We ran r2SCAN on polar orthorhombic ZrO2 (No. 29) with Y on 12.5% of cation sites, filling adjacent cation planes perpendicular to the b axis one after another, and compensating vacancies on 3.12% of O sites (stress-free, Zr28Y4O62 cell, lowest unconstrained path found for polarization reversal in 32 formula units) (remark: not checked against measurements; the polar phase is strongly distorted) and found that its energy barrier for polarization reversal is 6.8 meV per formula unit. We ran r2SCAN+rVV10 on wurtzite GaN with 37.5% Sc on the cation sublattice (stress-free, one quasi-random Ga30Sc18N48 cell, uniform polarization reversal through the layered hexagonal structure) (remark: not checked against measurements) and found that its energy barrier for polarization reversal is 166.1 meV per formula unit and its energy of the switched state relative to the initial state, with the dopant sites unchanged is -0.8 meV per formula unit. We ran r2SCAN on wurtzite AlN with 8.33% Sc on the cation sublattice ((0001) film at -1% biaxial strain, one quasi-random Al44Sc4N48 cell, lowest unconstrained path found for polarization reversal in 48 formula units) (remark: not checked against measurements) and found that its energy barrier for polarization reversal is 81.9 meV per formula unit. When Pca2_1 HfO2:W with 6.25% W and 3.12% charge-compensating vacancies, both on the cation sublattice (stress-free, one quasi-random Hf29W2O64 cell, uniform polarization reversal with the polar and spacer layers swapping roles) is calculated with r2SCAN+rVV10 (remark: not checked against measurements), the energy barrier for polarization reversal is 79.1 meV per formula unit, the energy of the switched state relative to the initial state, with the dopant sites unchanged is 7.5 meV per formula unit and the spontaneous polarization P_s (half the switched charge along c) is 56.0 μC cm⁻². We ran r2SCAN+rVV10 on wurtzite GaN with Sr on 25% of the cation sites and Sn on 25% of the cation sites (stress-free, one quasi-random Ga24Sr12Sn12N48 cell, uniform polarization reversal through the layered hexagonal structure) (remark: not checked against measurements; a structure has almost no gap, so the k-mesh may be too coarse; an electronic state is unsure) and found that its energy barrier for polarization reversal is 277.4 meV per formula unit and its energy of the switched state relative to the initial state, with the dopant sites unchanged is -6.7 meV per formula unit. When polar orthorhombic (space group No. 29) HfO2 co-substituted with La (6.25% of cation sites) and Gd (6.25% of cation sites) plus compensating O-site vacancies (3.12% of O sites) (stress-free, one quasi-random Hf28La2Gd2O62 cell, uniform polarization reversal with the polar and spacer layers swapping roles) is calculated with LDA (remark: not checked against measurements; includes an atom's hop to another site), the energy barrier for polarization reversal is 60.0 meV per formula unit, the energy of the switched state relative to the initial state, with the dopant sites unchanged is 44.8 meV per formula unit and the spontaneous polarization P_s (half the switched charge along c) is 45.1 μC cm⁻². We ran LDA on wurtzite AlN with 8.33% Nd on the cation sublattice (stress-free, one quasi-random Al44Nd4N48 cell, uniform polarization reversal through the layered hexagonal structure) (remark: not checked against measurements) and found that its energy barrier for polarization reversal is 216.4 meV per formula unit, its energy of the switched state relative to the initial state, with the dopant sites unchanged is 1.0 meV per formula unit and its spontaneous polarization P_s (half the switched charge along c) is 128.2 μC cm⁻². When Si-doped polar orthorhombic Hf0.5Zr0.5O2 (Pca2₁) with Si on 6.25% of cation sites ((111) film at 0% biaxial strain, one quasi-random Hf15Zr15Si2O64 cell, uniform polarization reversal with oxygen crossing the cation planes, through Pbcm) is calculated with r2SCAN+rVV10 (remark: not checked against measurements), the energy barrier for polarization reversal is 186.0 meV per formula unit, the energy of the switched state relative to the initial state, with the dopant sites unchanged is 0.6 meV per formula unit, the spontaneous polarization P_s (half the switched charge along c) is 81.0 μC cm⁻² and the projection of the spontaneous electric polarisation onto the film normal is 47.3 μC cm⁻². We ran HSE06 on r2SCAN+rVV10 geometries on polar orthorhombic (Pca21) HfO2 with Nd on 12.5% of the cation sites and compensating vacancies on 3.12% of the O sites (stress-free, one quasi-random Hf28Nd4O62 cell, uniform polarization reversal with oxygen crossing the cation planes, through Pbcm) (remark: not checked against measurements; the polar phase is strongly distorted; includes an atom's hop to another site) and found that its energy barrier for polarization reversal is 211.9 meV per formula unit. We ran r2SCAN+rVV10 on (Zn, Hf)-codoped w-GaN with Zn on 8.33% and Hf on 8.33% of cation sites (stress-free, one quasi-random Ga40Zn4Hf4N48 cell, lowest unconstrained path found for polarization reversal in 48 formula units) (remark: not checked against measurements) and found that its energy barrier for polarization reversal is 102.5 meV per formula unit. When polar orthorhombic (space group No. 29) HfO2 co-substituted with Al (12.5% of cation sites) and Ti (6.25% of cation sites) plus compensating O-site vacancies (3.12% of O sites) (stress-free, one quasi-random Hf26Al4Ti2O62 cell, uniform polarization reversal through the tetragonal structure) is calculated with r2SCAN+rVV10 (remark: not checked against measurements; the polar phase is strongly distorted; includes an atom's hop to another site; the tetragonal structure is distorted), the energy barrier for polarization reversal is 22.4 meV per formula unit, the energy of the switched state relative to the initial state, with the dopant sites unchanged is 5.0 meV per formula unit and the spontaneous polarization P_s (half the switched charge along c) is 32.2 μC cm⁻². When polar o-Hf0.5Zr0.5O2 co-doped with cation-site Al (3.12%) and anion-site F (1.56%) (stress-free, one quasi-random Zr16Hf15AlO63F cell, uniform polarization reversal through the tetragonal structure) is calculated with r2SCAN+rVV10 (remark: not checked against measurements), the energy barrier for polarization reversal is 52.3 meV per formula unit, the energy of the switched state relative to the initial state, with the dopant sites unchanged is 11.1 meV per formula unit and the spontaneous polarization P_s (half the switched charge along c) is 49.9 μC cm⁻². We ran PBEsol on Ti-doped polar orthorhombic ZrO2 (Pca2₁) with Ti on 6.25% of cation sites ((111) film at -3% biaxial strain, one quasi-random Zr30Ti2O64 cell, uniform polarization reversal with the polar and spacer layers swapping roles) (remark: not checked against measurements) and found that its energy barrier for polarization reversal is 21.0 meV per formula unit, its energy of the switched state relative to the initial state, with the dopant sites unchanged is 0.0 meV per formula unit and its spontaneous polarization P_s (half the switched charge along c) is 62.1 μC cm⁻². When polar orthorhombic (Pca21) Hf0.5Zr0.5O2 with Al on 6.25% of the cation sites and compensating vacancies on 1.56% of the O sites ((111) film at -1% biaxial strain, one quasi-random Hf15Zr15Al2O63 cell, uniform polarization reversal with the polar and spacer layers swapping roles) is calculated with HSE06 on r2SCAN+rVV10 geometries (remark: not checked against measurements), the energy barrier for polarization reversal is 28.3 meV per formula unit. When polar orthorhombic (Pca21) ZrO2 with Zn on 6.25% of the cation sites and compensating vacancies on 3.12% of the O sites (stress-free, one quasi-random Zr30Zn2O62 cell, uniform polarization reversal with the polar and spacer layers swapping roles) is calculated with r2SCAN+rVV10 (remark: not checked against measurements), the energy barrier for polarization reversal is 27.7 meV per formula unit, the energy of the switched state relative to the initial state, with the dopant sites unchanged is 24.1 meV per formula unit and the spontaneous polarization P_s (half the switched charge along c) is 43.2 μC cm⁻². We ran HSE06 on r2SCAN+rVV10 geometries on polar orthorhombic (Pca21) ZrO2 with Sc on 6.25% of the cation sites and compensating vacancies on 1.56% of the O sites ((111) film at -2% biaxial strain, one quasi-random Zr30Sc2O63 cell, uniform polarization reversal with the polar and spacer layers swapping roles) (remark: not checked against measurements) and found that its energy barrier for polarization reversal is 34.1 meV per formula unit. When polar orthorhombic (Pca21) ZrO2 with Mg on 3.12% of the cation sites and compensating vacancies on 1.56% of the O sites ((111) film at -1% biaxial strain, one quasi-random Zr31MgO63 cell, uniform polarization reversal through the tetragonal structure) is calculated with PBEsol (remark: not checked against measurements), the energy barrier for polarization reversal is 30.2 meV per formula unit, the energy of the switched state relative to the initial state, with the dopant sites unchanged is 8.4 meV per formula unit and the spontaneous polarization P_s (half the switched charge along c) is 51.6 μC cm⁻². When Ti-doped polar orthorhombic Hf0.5Zr0.5O2 (Pca2₁) with Ti on 6.25% of cation sites ((001) film at -1% biaxial strain, one quasi-random Hf15Zr15Ti2O64 cell, uniform polarization reversal through the tetragonal structure) is calculated with PBEsol (remark: not checked against measurements), the energy barrier for polarization reversal is 80.9 meV per formula unit, the energy of the switched state relative to the initial state, with the dopant sites unchanged is 2.2 meV per formula unit and the spontaneous polarization P_s (half the switched charge along c) is 58.3 μC cm⁻². When polar orthorhombic (Pca21) HfO2 with Al on 12.5% of the cation sites and compensating vacancies on 3.12% of the O sites (stress-free, one quasi-random Hf28Al4O62 cell, uniform polarization reversal with oxygen crossing the cation planes, through Pbcm) is calculated with r2SCAN+rVV10 (remark: not checked against measurements; a more distorted form of the stress-free polar phase is lower), the energy barrier for polarization reversal is 178.2 meV per formula unit, the energy of the switched state relative to the initial state, with the dopant sites unchanged is 16.1 meV per formula unit and the spontaneous polarization P_s (half the switched charge along c) is 83.2 μC cm⁻². When the polar o-phase of HfO2 (Pca2₁) ((101) film at -2% biaxial strain, uniform polarization reversal with the polar and spacer layers swapping roles) is calculated with PBEsol (remark: not checked against measurements), the energy barrier for polarization reversal is 45.5 meV per formula unit and the spontaneous polarization P_s (half the switched charge along c) is 58.3 μC cm⁻². When polar orthorhombic (Pca21) HfO2 with Al on 6.25% of the cation sites and compensating vacancies on 1.56% of the O sites ((111) film at -1% biaxial strain, one quasi-random Hf30Al2O63 cell, uniform polarization reversal with oxygen crossing the cation planes, through Pbcm) is calculated with r2SCAN (remark: not checked against measurements), the energy barrier for polarization reversal is 161.3 meV per formula unit, the energy of the switched state relative to the initial state, with the dopant sites unchanged is 11.1 meV per formula unit and the spontaneous polarization P_s (half the switched charge along c) is 73.1 μC cm⁻². When polar orthorhombic (Pca21) ZrO2 with Sn on 6.25% of the cation sites (stress-free, one quasi-random Zr30Sn2O64 cell, uniform polarization reversal with the polar and spacer layers swapping roles) is calculated with PBEsol (remark: not checked against measurements; another path to the same state is lower), the energy barrier for polarization reversal is 84.2 meV per formula unit. We ran r2SCAN on polar orthorhombic (space group No. 29) ZrO2 co-substituted with Gd (6.25% of cation sites) and Ge (3.12% of cation sites) plus compensating O-site vacancies (1.56% of O sites) (stress-free, one quasi-random Zr29Gd2GeO63 cell, lowest unconstrained path found for polarization reversal in 32 formula units) (remark: not checked against measurements; its saddle is one of uniform reversal) and found that its energy barrier for polarization reversal is 25.4 meV per formula unit. We ran r2SCAN on polar orthorhombic (Pca21) Hf0.5Zr0.5O2 with V on 6.25% of the cation sites and N on 3.12% of the anion sites (stress-free, one quasi-random Hf15Zr15V2O62N2 cell, uniform polarization reversal with oxygen crossing the cation planes, through Pbcm) (remark: not checked against measurements) and found that its energy barrier for polarization reversal is 150.9 meV per formula unit, its energy of the switched state relative to the initial state, with the dopant sites unchanged is 1.2 meV per formula unit and its spontaneous polarization P_s (half the switched charge along c) is 73.9 μC cm⁻². When wurtzite GaN alloyed with Zn at 4.17% of the metal sites and O at 4.17% of the non-metal sites (stress-free, one quasi-random Ga46Zn2N46O2 cell, uniform polarization reversal through the layered hexagonal structure) is calculated with r2SCAN (remark: not checked against measurements), the energy barrier for polarization reversal is 468.1 meV per formula unit and the energy of the switched state relative to the initial state, with the dopant sites unchanged is -0.1 meV per formula unit. When (Li, B)-codoped w-ZnO with Li on 16.7% and B on 16.7% of cation sites (stress-free, one quasi-random Zn32Li8B8O48 cell, uniform polarization reversal through the layered hexagonal structure) is calculated with LDA (remark: not checked against measurements), the energy barrier for polarization reversal is 154.9 meV per formula unit, the energy of the switched state relative to the initial state, with the dopant sites unchanged is 17.2 meV per formula unit and the spontaneous polarization P_s (half the switched charge along c) is 91.4 μC cm⁻². We ran r2SCAN+rVV10 on polar orthorhombic (space group No. 29) HfO2 co-substituted with Gd (6.25% of cation sites) and Si (3.12% of cation sites) plus compensating O-site vacancies (1.56% of O sites) (stress-free, one quasi-random Hf29Gd2SiO63 cell, uniform polarization reversal with the polar and spacer layers swapping roles) (remark: not checked against measurements; includes an atom's hop to another site; the band's highest image may be no saddle; another path to the same state is lower) and found that its energy barrier for polarization reversal is 101.5 meV per formula unit. When polar orthorhombic (Pca21) Hf0.5Zr0.5O2 with Mg on 3.12% of the cation sites and compensating vacancies on 1.56% of the O sites ((001) film at -2% biaxial strain, one quasi-random Zr16Hf15MgO63 cell, lowest unconstrained path found for polarization reversal in 32 formula units) is calculated with r2SCAN+rVV10 (remark: not checked against measurements; the path passes a structure below both polar states), the energy barrier for polarization reversal is 29.3 meV per formula unit. We ran r2SCAN on HfO2 in the polar orthorhombic phase (space group Pca2_1, No. 29) with uncompensated V_O on 3.12% of O sites (stress-free, Hf32O62 cell, uniform polarization reversal with oxygen crossing the cation planes, through Pbcm) (remark: not checked against measurements) and found that its energy barrier for polarization reversal is 163.2 meV per formula unit, its energy of the switched state relative to the initial state, with the dopant sites unchanged is 0.0 meV per formula unit and its spontaneous polarization P_s (half the switched charge along c) is 68.3 μC cm⁻². When polar orthorhombic (Pca21) HfO2 with Er on 6.25% of the cation sites and compensating vacancies on 1.56% of the O sites (stress-free, one quasi-random Hf30Er2O63 cell, uniform polarization reversal with oxygen crossing the cation planes, through Pbcm) is calculated with r2SCAN (remark: not checked against measurements), the energy barrier for polarization reversal is 176.9 meV per formula unit, the energy of the switched state relative to the initial state, with the dopant sites unchanged is 3.0 meV per formula unit and the spontaneous polarization P_s (half the switched charge along c) is 68.4 μC cm⁻². When wurtzite AlN doped with In (25% of all cation sites), with the dopants filling adjacent c-planes in sequence (stress-free, Al36In12N48 cell, uniform polarization reversal through the layered hexagonal structure) is calculated with r2SCAN (remark: not checked against measurements), the energy barrier for polarization reversal is 393.2 meV per formula unit, the energy of the switched state relative to the initial state, with the dopant sites unchanged is 0.3 meV per formula unit and the spontaneous polarization P_s (half the switched charge along c) is 132.5 μC cm⁻². When wurtzite ZnO with Mg on 50% of the cation sites ((0001) film at +2% biaxial strain, one quasi-random Zn24Mg24O48 cell, uniform polarization reversal through the layered hexagonal structure) is calculated with r2SCAN (remark: not checked against measurements), the energy barrier for polarization reversal is 74.8 meV per formula unit and the energy of the switched state relative to the initial state, with the dopant sites unchanged is 0.0 meV per formula unit.